Calculations on gaseous MgCp(CF3) (name: (cyclopentadienyl)(trifluoromethyl)magnesium) with binary-encounter-Bethe (BEB) theory on G0W0 levels//ωB97X-D3(BJ) (remark: this method missed its lab check) yield a maximum total electron ionization cross section σ_max of 18.7 Å².

With binary-encounter-Bethe (BEB) theory on G0W0 levels//ωB97X-D3(BJ), we obtain for gaseous HCHO (name: formaldehyde) (remark: this method missed its lab check) a maximum total electron ionization cross section σ_max of 4.05 Å².

Calculations on gaseous GeCl(OEt) (name: chloro(ethoxo)germanium) with binary-encounter-Bethe (BEB) theory on G0W0 levels//ωB97X-D3(BJ) (remark: this method missed its lab check) yield a maximum total electron ionization cross section σ_max of 14.5 Å².

Calculations on gaseous iPrCpH (name: 1-isopropylcyclopentadiene) with binary-encounter-Bethe (BEB) theory on G0W0 levels//ωB97X-D3(BJ) (remark: this method missed its lab check) yield a maximum total electron ionization cross section σ_max of 21.2 Å².

With binary-encounter-Bethe (BEB) theory on G0W0 levels//ωB97X-D3(BJ), we obtain for gaseous AlCl3(py) (name: trichloro(pyridine)aluminium) (remark: this method missed its lab check) a maximum total electron ionization cross section σ_max of 25.5 Å².

Calculations on gaseous Cu(Me-amd)2 (name: bis(N,N'-dimethylacetamidinato)copper) with binary-encounter-Bethe (BEB) theory on Hartree-Fock orbitals with an ωB97M-V threshold (remark: not checked against measurements) yield a maximum total electron ionization cross section σ_max of 30.8 Å² and a position of the maximum in the electron ionisation cross-section of 80 eV.

Calculations on gaseous TaCl5(NHMe2) (name: pentachloro(dimethylamine)tantalum) with binary-encounter-Bethe (BEB) theory on G0W0 levels//ωB97X-D3(BJ) (remark: not checked against measurements) yield a maximum total electron ionization cross section σ_max of 30.4 Å² and a position of the maximum in the electron ionisation cross-section of 70 eV.

With binary-encounter-Bethe (BEB) theory on Hartree-Fock orbitals with an ωB97M-V threshold, we obtain for gaseous SeMe(NiPr2) (name: (diisopropylamido)(methyl)selenium) (remark: this method missed its lab check) a maximum total electron ionization cross section σ_max of 25.3 Å².

Calculations on gaseous Ir(MeCp)(CO)2 (name: dicarbonyl(methylcyclopentadienyl)iridium) with binary-encounter-Bethe (BEB) theory on G0W0 levels//ωB97X-D3(BJ) (remark: not checked against measurements) yield a maximum total electron ionization cross section σ_max of 27.4 Å² and a position of the maximum in the electron ionisation cross-section of 76 eV.

Calculations on gaseous GaMe(NH3) (name: ammine(methyl)gallium) with binary-encounter-Bethe (BEB) theory on G0W0 levels//ωB97X-D3(BJ) (remark: this method missed its lab check) yield a maximum total electron ionization cross section σ_max of 11.0 Å².

Calculations on gaseous AlCl2(NH2) (name: amidodichloroaluminium) with binary-encounter-Bethe (BEB) theory on Hartree-Fock orbitals with an ωB97M-V threshold (remark: this method missed its lab check) yield a maximum total electron ionization cross section σ_max of 11.1 Å².

With binary-encounter-Bethe (BEB) theory on Hartree-Fock orbitals with an ωB97M-V threshold, we obtain for gaseous GaMe2(OMe) (name: methoxodimethylgallium) (remark: this method missed its lab check) a maximum total electron ionization cross section σ_max of 13.2 Å².

With binary-encounter-Bethe (BEB) theory on G0W0 levels//ωB97X-D3(BJ), we obtain for gaseous SnMe(NH2) (name: amido(methyl)tin) (remark: this method missed its lab check) a maximum total electron ionization cross section σ_max of 10.9 Å².

Calculations on gaseous BMe3(OH2) (name: aquatrimethylboron) with binary-encounter-Bethe (BEB) theory on G0W0 levels//ωB97X-D3(BJ) (remark: this method missed its lab check) yield a maximum total electron ionization cross section σ_max of 14.8 Å².

Calculations on gaseous BH(OH)2 (name: dihydroxyborane) with binary-encounter-Bethe (BEB) theory on Hartree-Fock orbitals with an ωB97M-V threshold (remark: this method missed its lab check) yield a maximum total electron ionization cross section σ_max of 5.35 Å².

With binary-encounter-Bethe (BEB) theory on Hartree-Fock orbitals with an ωB97M-V threshold, we obtain for gaseous GeF4(py) (name: tetrafluoro(pyridine)germanium) (remark: this method missed its lab check) a maximum total electron ionization cross section σ_max of 16.3 Å².

Calculations on gaseous GaCl2(NH3) (name: amminedichlorogallium) with binary-encounter-Bethe (BEB) theory on Hartree-Fock orbitals with an ωB97M-V threshold (remark: this method missed its lab check) yield a maximum total electron ionization cross section σ_max of 12.3 Å².

Calculations on gaseous SeMe(NEt2) (name: (diethylamido)(methyl)selenium) with binary-encounter-Bethe (BEB) theory on G0W0 levels//ωB97X-D3(BJ) (remark: this method missed its lab check) yield a maximum total electron ionization cross section σ_max of 22.4 Å².

With binary-encounter-Bethe (BEB) theory on G0W0 levels//ωB97X-D3(BJ), we obtain for gaseous SnMe3(OMe) (name: methoxotrimethyltin) (remark: this method missed its lab check) a maximum total electron ionization cross section σ_max of 18.7 Å².

With binary-encounter-Bethe (BEB) theory on Hartree-Fock orbitals with an ωB97M-V threshold, we obtain for gaseous PI3 (name: phosphorus triiodide) (remark: this method missed its lab check) a maximum total electron ionization cross section σ_max of 18.8 Å².

With binary-encounter-Bethe (BEB) theory on Hartree-Fock orbitals with an ωB97M-V threshold, we obtain for gaseous WCl5(NMe3) (name: pentachloro(trimethylamine)tungsten) (remark: not checked against measurements; its ionization threshold is unsure) a maximum total electron ionization cross section σ_max of 28.8 Å² and a position of the maximum in the electron ionisation cross-section of 74 eV.

Calculations on gaseous Si(CH2SiMe3)(OMe)3 (name: trimethoxy(trimethylsilylmethyl)silane) with binary-encounter-Bethe (BEB) theory on G0W0 levels//ωB97X-D3(BJ) (remark: this method missed its lab check) yield a maximum total electron ionization cross section σ_max of 33.3 Å².

Calculations on gaseous W(tBu)F5 (name: (tert-butyl)pentafluorotungsten) with binary-encounter-Bethe (BEB) theory on G0W0 levels//ωB97X-D3(BJ) (remark: not checked against measurements) yield a maximum total electron ionization cross section σ_max of 20.8 Å² and a position of the maximum in the electron ionisation cross-section of 94 eV.

Calculations on gaseous IrCl2 (name: iridium dichloride) with binary-encounter-Bethe (BEB) theory on G0W0 levels//ωB97X-D3(BJ) (remark: not checked against measurements) yield a maximum total electron ionization cross section σ_max of 12.7 Å² and a position of the maximum in the electron ionisation cross-section of 70 eV.

Calculations on gaseous Mo(C6H6) (name: (benzene)molybdenum) with binary-encounter-Bethe (BEB) theory on G0W0 levels//ωB97X-D3(BJ) (remark: not checked against measurements) yield a maximum total electron ionization cross section σ_max of 24.8 Å² and a position of the maximum in the electron ionisation cross-section of 64 eV.

With binary-encounter-Bethe (BEB) theory on Hartree-Fock orbitals with an ωB97M-V threshold, we obtain for gaseous GaCl(NMe2) (name: chloro(dimethylamido)gallium) (remark: this method missed its lab check) a maximum total electron ionization cross section σ_max of 13.8 Å².

Calculations on gaseous GeH3(OiPr) (name: isopropoxygermane) with binary-encounter-Bethe (BEB) theory on Hartree-Fock orbitals with an ωB97M-V threshold (remark: this method missed its lab check) yield a maximum total electron ionization cross section σ_max of 13.6 Å².

Calculations on gaseous SeMe(CF3) (name: methyl(trifluoromethyl)selenium) with binary-encounter-Bethe (BEB) theory on G0W0 levels//ωB97X-D3(BJ) (remark: this method missed its lab check) yield a maximum total electron ionization cross section σ_max of 11.7 Å².

With binary-encounter-Bethe (BEB) theory on G0W0 levels//ωB97X-D3(BJ), we obtain for gaseous TiCp(OMe)3 (name: (cyclopentadienyl)trimethoxotitanium) (remark: not checked against measurements) a maximum total electron ionization cross section σ_max of 30.7 Å² and a position of the maximum in the electron ionisation cross-section of 78 eV.

Calculations on gaseous SiHEt (name: ethylhydridosilicon) with binary-encounter-Bethe (BEB) theory on Hartree-Fock orbitals with an ωB97M-V threshold (remark: this method missed its lab check) yield a maximum total electron ionization cross section σ_max of 9.75 Å².

Calculations on gaseous GeMe3(OH) (name: hydroxytrimethylgermane) with binary-encounter-Bethe (BEB) theory on G0W0 levels//ωB97X-D3(BJ) (remark: this method missed its lab check) yield a maximum total electron ionization cross section σ_max of 15.1 Å².

Calculations on gaseous Zr(NEtMe)3 (name: tris(ethylmethylamido)zirconium) with binary-encounter-Bethe (BEB) theory on G0W0 levels//ωB97X-D3(BJ) (remark: not checked against measurements) yield a maximum total electron ionization cross section σ_max of 41.8 Å² and a position of the maximum in the electron ionisation cross-section of 70 eV.